First-principles data

freestanding (101)-oriented tetragonal HfO2 (P42/nmc) thin film with a thickness of 6 cation layers, indexed on a 3.6 × 3.6 × 5.2 Å cell, bare, doped with 1 Ti for Hf per 45 Å² cell, dopants in the outermost cation layer by one-shot HSE06 on r2SCAN+rVV10 orbitals and geometries (remark: not checked against measurements; includes the doped film's leaving its phase) => dopant solution energy (rutile TiO2 consumed, monoclinic HfO2 formed) -1.036 eV per Ti
unsupported 6-cation-layer (001) slab cleaved from ferroelectric o-Hf0.5Zr0.5O2 (Pca21), polar axis c, Hf and Zr in alternate planes, 1×2 cell, with 2 × (OH⁻ added on the positive face and H⁺ added on the negative face), doped with 1 Ti for Hf per 53 Å² cell, dopants in the middle layers by r2SCAN+rVV10 (remark: not checked against measurements) => dopant solution energy (rutile TiO2 consumed, monoclinic HfO2 formed) 0.229 eV per Ti
unsupported 6-cation-layer (100) slab cleaved from ferroelectric o-ZrO2 (Pca21), polar axis c, 1×2 cell, bare, doped with 1 Ti for Zr per 51 Å² cell, dopants in the middle layers by one-shot HSE06 on r2SCAN+rVV10 orbitals and geometries (remark: not checked against measurements; includes the doped film's leaving its phase) => dopant solution energy (rutile TiO2 consumed, monoclinic ZrO2 formed) -0.561 eV per Ti